LaCu₂P₂ (101) surface (space group I4/mmm), 11.0 Å film; LDA; WF 5.03 eV
MgPt5Pd2 (space group C2/m), In substituting for Pd, 1 in 8; HSE06 (remark: doubtful); energy of substitution -1.80 eV